Calculations on TaW₂ (#69) with PBEsol yield an electronic DOS in a window of about ±0.2 eV centered on the Fermi energy of 0.457 states/eV per atom and a Fermi-surface average of v_F of 7.487 10⁵ m/s.